DFT results

At the MACE-MPA-0 (machine-learned potential) level, Y2ZrO5 (space group Pnma) (remark: without LO-TO splitting) shows a highest phonon wavenumber at q = 0 (without LO–TO splitting) of 742 cm⁻¹.

According to PET-OMat-S (machine-learned potential), TiSi₃C₄ (space group #156) (remark: without LO-TO splitting) has a highest phonon wavenumber at q = 0 (without LO–TO splitting) of 846 cm⁻¹.

According to PET-OMAD-S (machine-learned potential), Ag₂CuClBr₂ (space group #156) (remark: without LO-TO splitting) has a highest phonon wavenumber at q = 0 (without LO–TO splitting) of 182 cm⁻¹.

According to MACE-MPA-0 (machine-learned potential), TaTiSi₂ (space group #166) (remark: without LO-TO splitting) has a highest phonon wavenumber at q = 0 (without LO–TO splitting) of 358 cm⁻¹.

At the SevenNet-0 (machine-learned potential) level, CdScGaC2 (space group P-4m2) (on the lattice of MgScGaC2) (remark: without LO-TO splitting) shows a highest phonon wavenumber at q = 0 (without LO–TO splitting) of 541 cm⁻¹.

At the LDA level, AlPS₄ (space group #112) (+3% (001) biaxial strain) (remark: without LO-TO splitting) shows a highest phonon wavenumber at q = 0 (without LO–TO splitting) of 568 cm⁻¹.

According to LDA, Al₃P₂As (space group #156) (remark: without LO-TO splitting) has a highest phonon wavenumber at q = 0 (without LO–TO splitting) of 442 cm⁻¹.

According to r2SCAN, CdZnSSe (space group #160) (+1% (0001) biaxial strain) (remark: without LO-TO splitting) has a highest phonon wavenumber at q = 0 (without LO–TO splitting) of 275 cm⁻¹.

At the PBE+D3(BJ) level, Hf₂ZrSe₆ (space group #164) (+0.8% (0001) biaxial strain) (remark: without LO-TO splitting) shows a highest phonon wavenumber at q = 0 (without LO–TO splitting) of 257 cm⁻¹.

According to PBEsol, Y₂CdS₄ thiospinel (+1% (001) biaxial strain) (remark: without LO-TO splitting) has a highest phonon wavenumber at q = 0 (without LO–TO splitting) of 328 cm⁻¹.

According to PET-OMat-S (machine-learned potential), L12 ScAl₃ (+1.5% (001) biaxial strain, out-of-plane dimension fixed) (remark: without LO-TO splitting) has a highest phonon wavenumber at q = 0 (without LO–TO splitting) of 320 cm⁻¹.

According to PBE, CdHgS₂ (space group #156) (uniaxial strain ∥ [0001]: -1%) (remark: without LO-TO splitting) has a highest phonon wavenumber at q = 0 (without LO–TO splitting) of 285 cm⁻¹.

According to PET-MAD-S 1.6 (machine-learned potential), MgZnSi (space group #187) (remark: doubtful: it relaxed to a cell whose proportions differ from the given one's by over 8%; without LO-TO splitting) has a highest phonon wavenumber at q = 0 (without LO–TO splitting) of 356 cm⁻¹.

At the PET-MAD-S 1.6 (machine-learned potential) level, PdAu (space group R-3m) (+0.8% biaxial strain in the (0001) plane) (remark: without LO-TO splitting) shows a highest phonon wavenumber at q = 0 (without LO–TO splitting) of 189 cm⁻¹.

At the r2SCAN level, TaNb₃Sb₄ (space group #25) (remark: without LO-TO splitting) shows a highest phonon wavenumber at q = 0 (without LO–TO splitting) of 233 cm⁻¹.

According to vdW-DF-cx, ScZn₂ (space group #191) (external pressure of 3 GPa) (remark: without LO-TO splitting) has a highest phonon wavenumber at q = 0 (without LO–TO splitting) of 231 cm⁻¹.